## Au (gold) in Fm-3m, N_i diffusion
DFT-r2SCAN results
remark: this method missed its lab check on diffusivities
migration barrier for diffusion in three dimensions (without zero-point energy): 0.69 eV
migration barrier for diffusion in three dimensions (with zero-point energy): 0.65 eV

## WN in Pm-3m, Cl migration by the interstitial mechanism, at rest Cl takes a site of N and pushes that atom out
RPBE on rescaled r2SCAN geometries results
remark: not checked against measurements; the lowest interstitial has a host atom off its site, which may take a high barrier to reach; in the undisturbed crystal it would dissolve less, bind to vacancies much more strongly and perhaps move faster; a lower path may have been missed
migration barrier for diffusion in three dimensions (without zero-point energy): 5.08 eV
migration barrier for diffusion in three dimensions (with zero-point energy from r2SCAN): 5.06 eV

## AuAl2 (purple plague) in Fm-3m, Ar_i diffusion, via a kick-out step in which Ar replaces a lattice Al atom
PBEsol on rescaled r2SCAN geometries results
remark: not checked against measurements
migration barrier for diffusion in three dimensions (without zero-point energy): 0.63 eV
migration barrier for diffusion in three dimensions (with zero-point energy from r2SCAN): 0.62 eV

## IrO2 (iridium oxide) in P4_2/mnm, Cl_i diffusion, stable configuration: substitutional Cl on the O sublattice plus the ejected O atom
RPBE on rescaled r2SCAN geometries results
remark: not checked against measurements; an unconverged hop may be higher; a lower path may have been missed; reaching this path from the most stable site may cost more
migration barrier for diffusion in three dimensions (without zero-point energy): 1.07 eV
migration barrier for diffusion in three dimensions (with zero-point energy from r2SCAN): 1.06 eV

## N3Ta4 in I4/mmm, C_i diffusion, via a kick-out step in which C replaces a lattice N atom
PBEsol on rescaled r2SCAN geometries results
remark: not checked against measurements; a lower path may have been missed
migration barrier for diffusion in three dimensions (without zero-point energy): 4.75 eV
migration barrier for diffusion in three dimensions (with zero-point energy from r2SCAN): 4.73 eV

## WSi2 (tungsten disilicide) in I4/mmm, H_i diffusion
r2SCAN+rVV10 on rescaled r2SCAN geometries results
remark: not checked against measurements
migration barrier for diffusion in three dimensions (without zero-point energy): 0.73 eV
migration barrier for diffusion in three dimensions (with zero-point energy from r2SCAN): 0.70 eV

## Al (aluminum) in Fm-3m, S_i diffusion
PBEsol on rescaled r2SCAN geometries results
remark: not checked against measurements; the barrier differs much at the rougher settings that chose the path
migration barrier for diffusion in three dimensions (without zero-point energy): 0.39 eV
migration barrier for diffusion in three dimensions (with zero-point energy from r2SCAN): 0.36 eV

## TaC (tantalum carbide) in Fm-3m, P_i diffusion, stable configuration: substitutional P on the C sublattice plus the ejected C atom
RPBE on rescaled r2SCAN geometries results
remark: not checked against measurements; the small cell strains the interstitial, raising its energy; the small cell strains the saddle, raising its energy; reaching this path from the most stable site may cost more
migration barrier for diffusion in three dimensions (without zero-point energy): 2.66 eV
migration barrier for diffusion in three dimensions (with zero-point energy from r2SCAN): 2.65 eV

## Ta2C (tantalum hemicarbide) in P-3m1, Cl_i diffusion, stable configuration: substitutional Cl on the C sublattice plus the ejected C atom
PBEsol on rescaled r2SCAN geometries results
remark: not checked against measurements; the lowest interstitial has a host atom off its site, which may take a high barrier to reach; in the undisturbed crystal it would dissolve less, bind to vacancies more strongly and perhaps move faster; one hop wasn't confirmed by a DFT saddle, so a barrier may be higher; reaching this path from the most stable site may cost more
migration barrier for diffusion in three dimensions (without zero-point energy): 3.86 eV
migration barrier for diffusion in three dimensions (with zero-point energy from r2SCAN): 3.85 eV

## AlNTi2 in P6_3/mmc, F_i diffusion
DFT-r2SCAN results
remark: not checked against measurements
migration barrier for diffusion in three dimensions (without zero-point energy): 5.28 eV
migration barrier for diffusion in three dimensions (with zero-point energy): 5.29 eV